Calculated properties

Zr₂CrPt (Cmmm) by DFT-PBEsol (remark: doubtful: it relaxed to a cell whose proportions differ from the given one's by over 8%) → volume per atom 17.1 Å³ per atom
HfFeIrIn (F-43m), -1.2% biaxial strain in the (110) plane by OFR2 → electronic DOS in a window of about ±0.2 eV centered on the Fermi energy 0.211 states/eV per atom, mean Fermi velocity ⟨v_F⟩ 2.285 10⁵ m/s, total energy per atom referenced to zero strain 5.942 meV/atom, direction-averaged in-plane stress σ_ip (positive for tension) -4.952 GPa